Simulation summary

Task: estimate the RPBE result for diffusion of the interstitial C along the (211) twin boundary in C11b WSi2 (remark: not checked against measurements; some host atoms leave their sites in the lowest form).
Answer: segregation energy from the same defect in bulk WSi2 (negative if bound) -2.32 eV